[DFT (r2SCAN)] Rh2Si3Bi (P2_1/m): formation energy = -0.33 eV/atom
[DFT (r2SCAN)] MoB2O6 (P1): density = 3.20 g/cm³, cohesive energy = 6.19 eV/atom
[hybrid DFT (HSE06)] InSiTe3 (R-3): calculated band gap = 1.33 eV
[r2SCAN+rVV10] MgC (P4_2/mnm): formation energy = 0.33 eV/atom
[DFT (r2SCAN)] CaNb2S6 (P-1): volume = 23.3 Å³/atom
[DFT (r2SCAN)] Fe6MoTa2 (P6_3/mmc): volume = 13.3 Å³/atom
[r2SCAN+rVV10] ZnIn2SnO6 (P-3m1): formation energy = -1.67 eV/atom
[DFT (r2SCAN)] Zn3Cu8Ti5 (Pm-3m): magnetic moment = 0.21 μB/atom